Computed values

Compound; Symmetry; Theory; Remark; Result
Cu2MgIn2S5; Cm; r2SCAN+rVV10; -; net magnetic moment μ 0.00 μB per atom
SrO3; Aea2; HSE06 hybrid DFT; -; "calculated direct gap E_g^dir 4.54 eV; density ρ 3.90 g cm⁻³; energy above the convex hull of competing phases 74 meV per atom"
triclinic Ca32MnTi7N32; #1; r2SCANh; the magnetic order is undecided; "largest atom-resolved magnetic moment 2.44 Bohr magnetons; magnetization 0.03 T"
tetragonal TbTiP; #129; r2SCAN meta-GGA; 4f moments left out; "largest atom-resolved magnetic moment 0.16 Bohr magnetons; magnetization 0.10 T; magnitude of the spin polarization at the Fermi level 3 %; E(lowest non-FM order) − E(FM) 4 meV per magnetic atom"